## bixbyite In2O3, In monovacancy (VIn), charge +2, spin 3/2, on the In site with 6 O at a mean 2.19 Å, about C2 symmetry, nucleus: In with 5 O at 2.10 to 2.19 Å, 4.57 Å from the atom with the most spin, mean of 2 alike
PBEsol on HSE06 geometries results
remark: a lower, rearranged state exists; the state is in doubt; the ground state is unsure; not a gapped ground state in this method
C_Q(¹¹⁵In): 279 MHz
Voronoi atomic spin population ρ: 0.000 electrons